cubic InAuLi₂ (No. 216) by HSE06 + SOC => intrinsic conductivity per unit relaxation time (σ/τ) at T = 300 K 1200 ×10¹⁸ per Ω m s, intrinsic conductivity per unit relaxation time (σ/τ) at T = 600 K 1200 ×10¹⁸ per Ω m s, intrinsic conductivity per unit relaxation time (σ/τ) at T = 900 K 1200 ×10¹⁸ per Ω m s
La2Ti2O5S2 (I4/mmm) by r²SCAN + SOC (remark: The undoped crystal's own electrons and holes change the coefficient by 10 μV/K or more up to 10¹⁸ per cm³ at 900 K, and the second set's often at heavier doping and lower temperature too. Those values hang on the gap, and on giving electrons and holes the same relaxation time. r2SCAN usually makes a gap too narrow. HSE06 gives these bands a gap of 1.98 eV) => intrinsic conductivity per unit relaxation time (σ/τ) at T = 600 K 8.5e-05 ×10¹⁸ per Ω m s, intrinsic conductivity per unit relaxation time (σ/τ) at T = 900 K 0.0065 ×10¹⁸ per Ω m s
CdGa4As4Se (R3m) by HSE06 + SOC => intrinsic a-axis conductivity normalised by the relaxation time τ at 600 K 0.00011 ×10¹⁸ per Ω m s, intrinsic a-axis conductivity normalised by the relaxation time τ at 900 K 0.0062 ×10¹⁸ per Ω m s, intrinsic electrical conductivity in the c direction divided by the relaxation time at 600 K 8.9e-05 ×10¹⁸ per Ω m s, intrinsic electrical conductivity in the c direction divided by the relaxation time at 900 K 0.0049 ×10¹⁸ per Ω m s
BaCuScTe3 (Cmcm) by r²SCAN + SOC (remark: The undoped crystal's own electrons and holes change the coefficient by 10 μV/K or more up to 10¹⁹ per cm³ at 600 K and up to 10¹⁹ at 900 K, and the second set's often at heavier doping and lower temperature too. Those values hang on the gap, and on giving electrons and holes the same relaxation time. r2SCAN usually makes a gap too narrow. HSE06 gives these bands a gap of 0.60 eV) => intrinsic electrical conductivity in the c direction divided by the relaxation time at 300 K 0.0079 ×10¹⁸ per Ω m s, intrinsic electrical conductivity in the c direction divided by the relaxation time at 600 K 0.23 ×10¹⁸ per Ω m s, intrinsic electrical conductivity in the c direction divided by the relaxation time at 900 K 0.89 ×10¹⁸ per Ω m s